According to rev-vdW-DF2, the reaction SiH3Cl* → SiH2Cl* + H* on Si-terminated CoSi2(111) precovered with 3.6 CO per nm² (1.12 nm² cell) (remark: not checked against measurements) has an energy of reaction with all species adsorbed separately of -0.43 eV.